Calculated properties

Q: What does SevenNet-l3i5+D3(BJ) (machine-learned potential) give for PtN2O2 (R-3m, rhombohedral) (pressure: 2 GPa)?
A: The volume per atom is 14.6 A^3/atom.

Task: estimate the HSE06 result for Al2GaTi3 (Cmmm, orthorhombic).
Answer: volume per atom 15.8 A^3/atom

Q: What does SCAN give for CaSrPBr (R3m, rhombohedral) (remark: doubtful: it includes the strain energy of another functional's geometry)?
A: The formation energy from the elements is -1.85 eV atom⁻¹.

Q: What does MACE-MPA-0 (machine-learned potential) give for Zr2GeC (R3m, rhombohedral) (keeping the Ti2GeC lattice)?
A: The lowest ω_opt(Γ) (< 0 if imaginary) is 168.4 1/cm.

Q: What does PBEsol give for LiNa2S3 (Cm, monoclinic)?
A: The m_e* is 0.64 m0.

Task: estimate the PBEsol result for GaCsC2S6 (R-3, rhombohedral).
Answer: C13 14.55 GPa, C33 39.05 GPa, C44 5.33 GPa, Poisson's ratio ν_H in the Hill approximation 0.307, polycrystalline longitudinal elastic wave velocity v_l 3.821 km/s and v_t (polycrystal) 2.015 km/s

Task: estimate the PBEsol result for HgCs2Po2 (C2/m, monoclinic).
Answer: harmonic mean of the directional hole effective masses 0.509 m0

Q: What does r2SCAN+rVV10 give for Cd2SeS (P3m1, trigonal) (SL with (m, n) = (4, 4))?
A: The theoretical electronic band gap is 1.04 eV.

Task: estimate the HSE06 result for MgZn3S2Te2 (C2) (+1.6% uniaxial strain along [100], other dimensions held).
Answer: theoretical electronic band gap 2.55 eV

Task: estimate the r2SCAN+D3(BJ)-ATM result for AlCu (P6/mmm, hexagonal).
Answer: density of states within about 0.2 eV of the Fermi energy 0.265 states/eV per atom

Task: estimate the r2SCAN result for Cd6SSe4Te (P3m1, trigonal).
Answer: harmonic mean of the directional hole effective masses 0.313 m0

Task: estimate the PBEsol result for zincblende BeS (F-43m, cubic) ((111) in-plane biaxial strain of -1.5%).
Answer: lowest ω_opt(Γ) (< 0 if imaginary) 585.2 1/cm, average lattice thermal conductivity at 300 K 208.6 W/mK, lattice thermal conductivity κ_⊥ (normal to c) at 300 K 210.5 W/mK, κ_ph ∥ c at 300 K 204.7 W/mK and orientation-averaged phonon thermal conductivity at 300 K for isotopically pure material 236.0 W/mK

Task: estimate the vdW-DF-cx result for Ga4Ti2Lu (I4/mmm, tetragonal) (uniaxial strain ∥ [001]: +1.2%).
Answer: density of states within about 0.2 eV of the Fermi energy 0.824 states/eV per atom

Q: What does evGW@r2SCAN give for Sc5In3N8 (Pmmm)?
A: The theoretical minimum direct energy gap is 1.960 eV.

Q: What does evGW0@r2SCAN give for Na8Se3S (Pm-3m, cubic)?
A: The theoretical electronic band gap is 4.13 eV.

Q: What does PBEsol give for AuPtLaMg (R3m, rhombohedral)?
A: The electrical resistivity at 300 K is 15.5 micro-ohm cm.